Computed values

Within r2SCAN, the N_2O≡Si• dangling bond with added Br, near the Si₄O₅N₂/Si(001) interface (4.1 Å into the a-Si₄O₅N₂ from interface 1) (remark: one site in one model; the site was built around H, so may be tight; a lower structure may be missing; not checked against measurements) is found to have an E_bind of Br (isolated-atom reference, positive = stable against loss of the atom), same charge 0 with and without the atom of 1.46 eV, a Br detachment energy to a free atom (electron chemical potential at the Si valence band top, positive if bound) of 1.46 eV, a binding energy referenced to a single Br atom in vacuum (Fermi level midway between the Si VBM and CBM, positive for exothermic binding) of 1.46 eV and an Eb vs. free Br atom (EF = EC of Si, positive if bound) of 1.46 eV.